First-principles data

| Crystal | Space group | Case | Theory | Remark | Result |
|---|---|---|---|---|---|
| Ca$_2$IrCdC | P4/mmm | - | vdW-DF-cx | - | formation enthalpy -0.35 eV atom⁻¹ |
| Sr$_3$CaS$_3$O | Amm2 | - | PBEsol | - | static dielectric constant ε$_0$ 14.0 |
| CsMg4PAs2 | P4/mmm | - | evGW0@r²SCAN | - | calculated E$_g$^dir 2.187 eV |
| CdZnSeTe | I2$_1$2$_1$2$_1$ | pressure: 6 GPa | PBEsol | - | calculated E$_g$^dir 0.848 eV |
| CdHgSTe | R3m | -2.4% (10$\bar{1}$0) biaxial strain | Stillinger-Weber (force field) | without LO-TO splitting | highest Γ-point phonon frequency 357 cm⁻¹ |
| Ti$_2$MoAu | Fm$\bar{3}$m | - | LDA | - | formation enthalpy -0.34 eV atom⁻¹ |
| Ag$_4$SnSb | P4/mmm | - | PET-OMat-S (machine-learned potential) | - | lowest ω$_{opt}$(Γ) (< 0 if imaginary) 44.51 cm⁻¹ |
| AlVO$_4$ | P2/c | - | r2SCAN | doubtful | directionally averaged hole effective mass (harmonic mean) 1.043 mₑ |